First-principles data

Q: What does DFT (r2SCAN) give for rhombohedral tetraaluminium tricarbide (+3% (0001) biaxial strain)?
A: The hole effective mass (harmonic mean over directions) is 0.681 mₑ.

Task: estimate the HSE06@PBE result for AuAlAsI (space group R3m).
Answer: calculated energy gap 1.67 eV

Task: estimate the SCAN result for YLuTa2O8 (space group P2) (+1.2% (010) biaxial strain).
Answer: hole effective mass (harmonic mean over directions) 1.938 mₑ

Task: estimate the RPBE result for GeSi2N4 (space group Pm) (+1% (100) biaxial strain).
Answer: calculated energy gap 3.50 eV